At the r2SCAN level, HfZrTi₄N₆ (P3m1, #156) shows a lattice constant a of 3.078 Å and a lattice constant c of 15.04 Å.